First-principles data

Mg2GdNi9 (space group R-3m) | GGA-PBEsol (remark: doubtful) | magnetic moment per atom 0.44 μB per atom
Mn3IrRhS8 (space group Cm), under 4 GPa pressure | GGA-PBEsol | magnetic moment per atom 0.78 μB per atom
Nb3Fe2Ni (space group I4/mmm) | r²SCAN (remark: doubtful) | magnetic moment per atom 0.25 μB per atom
BaCrS2 (space group P4/nmm) | GGA-PBEsol | magnetic moment per atom 0.98 μB per atom
AlFeNi2C (space group P4/mmm) | GGA-PBEsol | magnetic moment per atom 0.15 μB per atom
Cr7Pb (space group I4/mmm) | DFT-LDA | magnetic moment per atom 0.00 μB per atom
BaSrLaRuO6 (space group F-43m) | r²SCAN (remark: not the ground state) | magnetic moment per atom 0.30 μB per atom
MnNi2Ga (space group P4/mmm) | r²SCAN (remark: not the ground state) | magnetic moment per atom 0.00 μB per atom [measured: MnNi2Ga (martensite): saturation moment per atom 1 μB (approximate, read from composition map)]